Simulation summary

| crystal | symmetry | case | functional | remark | result |
|---|---|---|---|---|---|
| rhombohedral AlGa3Zn2O8 | No. 166 | - | DFT-r2SCAN | - | enthalpy of formation -2.26 eV/atom |
| tetragonal GaSc4N5 | No. 119 | lattice parameters set to In4GaN5 values | PET-OMAD-S+D3(BJ) (machine-learned potential) | - | bulk modulus K 112 GPa |
| orthorhombic NiCo2Fe5 | No. 35 | +1% [100] uniaxial strain | DFT-PBEsol | - | electronic density of states near the Fermi level (within about 0.2 eV) 1.158 states/eV per atom; spin polarization around the Fermi energy -33.66 %; maximum spin magnetic moment on a single atom 2.395 μ_B; E_strain 0.287 meV per atom; axial stress under uniaxial loading (tensile positive) 0.800 GPa |
| monoclinic MnZrMg2N4 | No. 10 | lattice parameters set to Mg2ZrTiN4 values | AM05 | doubtful: the gap is so narrow that the bands may be crossed or inverted | calculated energy gap 0.04 eV |